First-principles data

With PBEsol, we obtain for AgBiO3 [R-3] a density of states within about 0.4 eV of the Fermi energy of 0.683 states/eV per atom.

Calculations on a (010) slab of Mo2AsP [Pmc21] (thickness t = 12.8 Å) with PBE yield a surface energy per unit area of 2.15 J m-2.

With PBEsol, we obtain for C-site B in PdNa2C2 [P-3m1] (-1.2% biaxial strain in the (0001) plane (indexed on the ordered cell), 16.7% B doping) a lattice parameter a of 4.405 Å, a c lattice constant of 5.280 Å, an average distance from the dopant atom to the nearest neighboring atom of 1.405 Å and a volume change per atom of 1.026 %.

Calculations on the neutral Si vacancy (site 1 of 3) in GeSi7 [R3] (32-atom supercell) with PBEsol yield a density of states within about 0.4 eV of the Fermi energy of 0.184 states/eV per atom.

With PBE+D3(BJ), we obtain for the (11-20) surface of MgZnO2 [R-3m] (9.1 Å film) a valence band maximum below the vacuum level of 4.86 eV.

Calculations on a (11-20) slab of MoVN2 [P-6m2] (thickness t = 5.6 Å) with r2SCAN yield a surface energy per unit area of 2.50 J m-2.

With r2SCAN, we obtain for a (11-20) slab of SnMgCS [R3m] (thickness t = 3.8 Å) (remark: doubtful: it includes the strain energy of another functional's geometry) a surface energy per unit area of 0.56 J m-2.

With RPBE+D3, we obtain for Ba4Cl5F3 [Pm] (remark: doubtful: it includes the strain energy of another functional's geometry) an enthalpy of formation of -3.06 eV/atom.